{"formula": "the aqueous cleavage of the Si-H bond of Si(SiH3)3-H (a cluster model of silicon) by OH⁻", "case": "3 further explicit waters, etchant at 1 mol/L, associative path", "xc": "LC-ωPBE-D3(BJ)/SMD//B3LYP-D4", "remark": "this method missed its lab check", "ΔG‡(25 °C, largest rise from reactants or any earlier minimum) [kJ mol⁻¹]": 79.0, "log10 of the pseudo-first-order Eyring rate constant per bond in s⁻¹ at 25 °C and 1 mol/L etchant": -1.1}
{"formula": "the aqueous cleavage of the Hf-O bond of HfF3-OSi(OH)3 (a cluster model of a silicate of Hf) by HF", "case": "3 further explicit waters, etchant at 1 mol/L, an alternative to the lowest path found, a path on which the metal first binds the new group", "xc": "LC-ωPBE-D3(BJ)/SMD//B3LYP-D4", "remark": "this method missed its lab check; the metal has fewer neighbors than in many solids, so may react far more easily than its film; the metal may hold too few waters; ωB97M-V's barriers on metals are below measured ones; forms with a further bridge, which can be much lower, were left out", "ΔG‡(25 °C, largest rise from reactants or any earlier minimum) [kJ mol⁻¹]": 47.3}
{"formula": "wet-etch step in which aqueous HF2⁻ breaks the Ge-H bond of SiGe (modeled as the cluster Ge(SiH3)2(OH)-H)", "case": "extra explicit H2O: 3, etchant: 1 mol/L, pathway: direct, no adduct", "xc": "ωB97M-V/SMD//B3LYP-D4", "remark": "this method missed its lab check; ωB97M-V's barriers for Ge and SiGe are far above those from measured etch rates", "ΔG‡(25 °C, largest rise from reactants or any earlier minimum) [kJ mol⁻¹]": 109.3, "log10 of the pseudo-first-order Eyring rate constant per bond in s⁻¹ at 25 °C and 1 mol/L etchant": -6.4, "log_10 of the per-bond second-order Eyring rate constant (M⁻¹ s⁻¹) at 25 °C in the dilute limit": -6.4}
{"formula": "Si–Si scission by OH⁻(aq) at SiH-Si in the Si(100) cluster model (dimer backbond, H-terminated Si9 cage)", "case": "plus 3 explicit H2O, etchant conc. 1 M, proceeding associatively", "xc": "r2SCAN-D4/SMD//B3LYP-D4", "remark": "this method missed its lab check", "ΔG‡(25 °C, largest rise from reactants or any earlier minimum) [kJ mol⁻¹]": 50.5, "log10 of the pseudo-first-order Eyring rate constant per bond in s⁻¹ at 25 °C and 1 mol/L etchant": 3.9}
{"formula": "cleavage of the Si–F bond in Si(OH)3-F by aqueous H3PO4", "case": "associative alternative to the lowest reaction path identified, at 1 M etchant with 3 more explicit waters", "xc": "ωB97M-V/C-PCM//B3LYP-D4", "remark": "this method missed its lab check", "ΔG‡(25 °C, largest rise from reactants or any earlier minimum) [kJ mol⁻¹]": 82.9}
{"formula": "the aqueous oxidation of the Ge-H bond of GeH(GeH3)2-H (a cluster model of germanium) by H2O2 with HF", "case": "3 further explicit waters, etchant at 1 mol/L, its parts already together, one-step oxidation", "xc": "r2SCAN-D4/SMD//B3LYP-D4", "remark": "this method missed its lab check; B3LYP-D4 and ωB97M-V disagree, so the saddle may be misplaced; ωB97M-V's barriers for Ge and SiGe are far above those from measured etch rates", "ΔG‡(25 °C, largest rise from reactants or any earlier minimum) [kJ mol⁻¹]": 79.7, "log10 of the Eyring rate constant per bond (s⁻¹) at 25 °C and 1 M preassociated etchant": -1.2}
{"formula": "aqueous cleavage of the Si-O bond of SiF3-OSO2OH (a cluster model of SiO2 in sulfuric acid) by water (helped by H3PO4)", "case": "plus 3 explicit H2O, etchant conc. 1 M, proceeding associatively", "xc": "r2SCAN-D4/SMD//B3LYP-D4", "remark": "this method missed its lab check; a lower path may exist", "effective activation Gibbs energy at 25 °C (maximum rise above the lowest preceding minimum, reactants and off-path minima included) [kJ mol⁻¹]": 33.8, "log10 of the pseudo-first-order Eyring rate constant per bond in s⁻¹ at 25 °C and 1 mol/L etchant": 6.9}
{"formula": "aqueous etch step in which water, assisted by NH3, cleaves the Si-Si bond of the Si cluster model Si(SiH3)2(OH)-SiH3", "case": "plus 3 explicit H2O, etchant conc. 1 M, proceeding associatively", "xc": "PBE0-D3(BJ)/SMD//B3LYP-D4", "remark": "this method missed its lab check; rough, as its top isn't a saddle", "ΔG‡(25 °C, largest rise from reactants or any earlier minimum) [kJ mol⁻¹]": 84.4, "log10 of the pseudo-first-order Eyring rate constant per bond in s⁻¹ at 25 °C and 1 mol/L etchant": -2.0}
{"formula": "aqueous-phase rupture of the Si–O linkage in Si(OSiH3)F2-OSiH3, a cluster mimicking SiO2, by HF2⁻ in the presence of NH4⁺", "case": "explicit solvation by 3 extra waters, 1 molar etchant in preassociated form, associative channel, distinct from the lowest channel identified", "xc": "ωB97M-V/C-PCM//B3LYP-D4", "remark": "this method missed its lab check", "ΔG‡(25 °C, largest rise from reactants or any earlier minimum) [kJ mol⁻¹]": 43.7}
{"formula": "Si(OH)F-Si bond cleavage on model Si(100) (edge of a Si10 cage, H caps, etching species: HF, solvent: water)", "case": "plus 3 explicit H2O, etchant conc. 1 M, proceeding associatively", "xc": "ωB97M-V/SMD//B3LYP-D4", "remark": "this method missed its lab check", "ΔG‡(25 °C, largest rise from reactants or any earlier minimum) [kJ mol⁻¹]": 50.4, "log10 of the pseudo-first-order Eyring rate constant per bond in s⁻¹ at 25 °C and 1 mol/L etchant": 4.0, "log_10 of the per-bond second-order Eyring rate constant (M⁻¹ s⁻¹) at 25 °C in the dilute limit": 4.0}
{"formula": "cleavage of the Si–F bond by water, assisted by HF, in the Si(SiH3)3–F cluster model of halogen-etched silicon in aqueous solution", "case": "plus 3 explicit H2O, etchant conc. 1 M, proceeding associatively", "xc": "LC-ωPBE-D3(BJ)/SMD//B3LYP-D4", "remark": "this method missed its lab check", "ΔG‡(25 °C, largest rise from reactants or any earlier minimum) [kJ mol⁻¹]": 66.2, "log10 of the pseudo-first-order Eyring rate constant per bond in s⁻¹ at 25 °C and 1 mol/L etchant": 1.2}
{"formula": "the aqueous cleavage of the Ga-O bond of Ga(OH)2(H2O)-OSn(OH)3 (a cluster model of an oxide of In, Ga, Zn or Sn, such as IGZO or ITO) by F⁻", "case": "3 further explicit waters, etchant at 1 mol/L, a path on which the metal first binds the new group", "xc": "ωB97M-V/SMD//B3LYP-D4", "remark": "this method missed its lab check; the metal has fewer neighbors than in many solids, so may react far more easily than its film; the metal may hold too few waters; ωB97M-V's barriers on metals are below measured ones; forms with a further bridge, which can be much lower, were left out", "ΔG‡(25 °C, largest rise from reactants or any earlier minimum) [kJ mol⁻¹]": 22.6, "log10 of the pseudo-first-order Eyring rate constant per bond in s⁻¹ at 25 °C and 1 mol/L etchant": 8.8}
{"formula": "the aqueous cleavage of the Si-Si bond of SiH2(OH)-Si(GeH3)3 (a cluster model of SiGe) by HF", "case": "3 further explicit waters, etchant at 1 mol/L, associative path", "xc": "r2SCAN-D4/SMD//B3LYP-D4", "remark": "this method missed its lab check", "ΔG‡(25 °C, largest rise from reactants or any earlier minimum) [kJ mol⁻¹]": 65.2, "log10 of the pseudo-first-order Eyring rate constant per bond in s⁻¹ at 25 °C and 1 mol/L etchant": 1.4}
{"formula": "aqueous cleavage of the Si-O bond of Si(OH)2-O in the ring Si(OH)2O(SiH2O)3 (a cluster model of SiO2) by water", "case": "+3 explicit H2O, pure H2O, associative", "xc": "PBE0-D3(BJ)/SMD//B3LYP-D4", "remark": "this method missed its lab check", "ΔG‡(25 °C, largest rise from reactants or any earlier minimum) [kJ mol⁻¹]": 84.3, "lg(k/s⁻¹) per bond from Eyring theory in pure H2O at 25 °C": -2.0}
{"formula": "silicon nitride Si-N hydrolysis (aqueous, H2PO4⁻-assisted, cluster model Si(NH2)3-N(SiH3)2)", "case": "plus 3 explicit H2O, etchant conc. 1 M, proceeding associatively", "xc": "r2SCAN-D4/SMD//B3LYP-D4", "remark": "this method missed its lab check; probably overstates the barrier, as another protonated group would leave first; a lower path may exist; ωB97M-V's Si-N barriers are far below those from measured etch rates", "effective activation Gibbs energy at 25 °C (maximum rise above the lowest preceding minimum, reactants and off-path minima included) [kJ mol⁻¹]": 123.4, "log10 of the pseudo-first-order Eyring rate constant per bond in s⁻¹ at 25 °C and 1 mol/L etchant": -8.8}
{"formula": "wet-etch step in which aqueous F⁻ breaks the Si-O bond of the SiO2 cluster model Si(OH)3-OSiH3", "case": "plus 2 explicit H2O, etchant conc. 1 M, proceeding associatively", "xc": "LC-ωPBE-D3(BJ)/SMD//B3LYP-D4", "remark": "this method missed its lab check", "ΔG‡(25 °C, largest rise from reactants or any earlier minimum) [kJ mol⁻¹]": 51.3, "log10 of the pseudo-first-order Eyring rate constant per bond in s⁻¹ at 25 °C and 1 mol/L etchant": 3.8}